{"formula": "the reaction CH3OH* → CH3O* + H* on Rh(211) precovered with 1.7 (EtCp) per nm²", "case": "1.78 nm² cell", "xc": "RPBE//rev-vdW-DF2", "forward activation barrier from the adsorbed reactant [eV]": 0.73, "activation barrier for the back reaction starting from separately adsorbed products [eV]": 1.15}